* Pb2CdS2Se (P-3m1), at 1 GPa: GGA-PBEsol lowest zone-center optical phonon frequency (negative if imaginary) 52.40 cm⁻¹, mean κ_lat (T = 300 K) 1.170 W/m-K, κ_lat ⊥ c at 300 K 1.093 W/m-K, κ_L along the c axis at 300 K 1.323 W/m-K, isotropic average of the lattice thermal conductivity tensor at 300 K in the absence of isotopic disorder 1.171 W/m-K
* CaZn5P4 (P-3m1): HSE V/N 18 Å³/atom
* RbNaMg2Bi2 (P4mm): TPSS (remark: doubtful: the gap is so narrow that the bands may be inverted) directionally averaged hole effective mass (harmonic mean) 0.419 m_0
* YSc5Al4 (P4/mmm): GGA-PBEsol lowest zone-center optical phonon frequency (negative if imaginary) 82.96 cm⁻¹, phonon-limited basal-plane resistivity at 300 K 81.70 μΩ-cm, 300 K lattice-scattering resistivity along c 136.4 μΩ-cm, electron-phonon mass enhancement parameter λ 0.739, mean free path of electrons at 300 K 3.438 nm
* VNb2CN2 (Amm2): r²SCAN crystal density 7.433 g cm⁻³, average distance from each atom to its closest neighbor 2.162 Å, a-axis lattice constant 2.792 Å, b-axis length 8.739 Å, lattice parameter c 5.068 Å, average V-site bond length (6 nearest neighbors) 2.141 Å
* Sr2Mg3Ga (R-3m): optB86b-vdW V/N 28 Å³/atom
* CaSr3S4 (P4/mmm), +3% biaxial strain in the (100) plane: r2SCAN+D3(BJ)-ATM calculated band-gap energy 2.8 eV
* Mg5S4Te (I-4m2), +0.75% biaxial strain in the (001) plane: HSE a-axis lattice constant 4.167 Å, lattice parameter c 28.45 Å, crystal density 2.537 g cm⁻³, average distance from each atom to its closest neighbor 2.500 Å, minimum distance from Te to its nearest neighbors 2.735 Å, maximum first-shell bond length around tellurium 2.735 Å